First-principles data

MACE-MPA-0 (machine-learned potential) gives MgTiN2 [I41/amd] a formation enthalpy of -1.35 eV atom⁻¹.
LDA predicts that Ca2SbI [R-3m] has a formation enthalpy of -1.49 eV atom⁻¹.
SevenNet-l3i5 (machine-learned potential) gives Mg6GaSn [P4/mmm] a formation enthalpy of -0.10 eV atom⁻¹.
PBEsol gives Sc3ZnO [P6_3/m] a formation enthalpy of -1.38 eV atom⁻¹.
r²SCAN predicts that MgHfCuZn [F-43m] has a formation enthalpy of -0.16 eV atom⁻¹.
rVV10 gives Ta2MoVS8 [Pmm2] a formation enthalpy of -1.06 eV atom⁻¹.
LDA gives Mg2Ge4Te2SSe3 [Cm] (remark: doubtful: it includes the strain energy of another functional's geometry) a formation enthalpy of -0.48 eV atom⁻¹.
SOGGA predicts that KNa2Au3BiSb [R3m] has a formation enthalpy of -0.30 eV atom⁻¹.
MS2 predicts that AlGeP [P3m1] has a formation enthalpy of -0.45 eV atom⁻¹.
SevenNet-l3i5 (machine-learned potential) gives FePt2Sb [I4/mmm] a formation enthalpy of -0.20 eV atom⁻¹.
PBEsol gives BaSrC2O6 [P2_1/m] a formation enthalpy of -2.35 eV atom⁻¹.
HSE06 predicts that CaPbSO6 [P312] has a formation enthalpy of -1.28 eV atom⁻¹.